At the HSE level, Sr<sub>3</sub>PbBa<sub>2</sub>B<sub>2</sub>N<sub>6</sub> [I4mm, no. 107] shows a median energy of optical transitions of 5.945 eV.
According to mBEEF, K<sub>2</sub>Li<sub>2</sub>TiS<sub>4</sub> [P1, no. 1] has a median energy of optical transitions of 5.735 eV.
According to TASK, monoclinic Te2SeSO8 [Cm] has a median energy of optical transitions of 7.897 eV.
At the HSE level, Zn<sub>4</sub>S<sub>3</sub>Se [Cm, no. 8] shows a median energy of optical transitions of 7.263 eV.
At the r²SCAN level, Ta<sub>2</sub>NbVO<sub>10</sub> [P-4m2, no. 115] shows a median energy of optical transitions of 6.470 eV and a TaVO<sub>5</sub>–TaNbO<sub>5</sub> mixing energy (P4/n endmembers as reference) of 11.65 meV per atom.
According to GW (G0W0@HSE06), BaSrPbS4 [P21/m] has a median energy of optical transitions of 7.237 eV.
At the PBEsol+D3(BJ) level, B<sub>4</sub>C<sub>2</sub>SeS [I-4, no. 82] shows a median energy of optical transitions of 6.852 eV.
At the GGA-PBEsol level, wurtz-stannite Ag<sub>2</sub>CdGeS<sub>4</sub> shows a median energy of optical transitions of 4.818 eV.
At the RS-DDH level, RbTl<sub>2</sub>NbSe<sub>4</sub> [I-42m, no. 121] shows a median energy of optical transitions of 5.245 eV.
According to r²SCAN, CsHg2TlTeSe3 [P1] has a median energy of optical transitions of 4.198 eV and a CsHg<sub>2</sub>TlTe<sub>4</sub>–CsHg<sub>2</sub>TlSe<sub>4</sub> mixing energy (I222 endmembers as reference) of 5.036 meV per atom.
According to r²SCAN, indium tantalate [I4<sub>1</sub>md, no. 109] has a median energy of optical transitions of 7.549 eV.
At the TASK level, HfTiZr<sub>2</sub>S<sub>8</sub> [C2, no. 5] shows a median energy of optical transitions of 4.736 eV.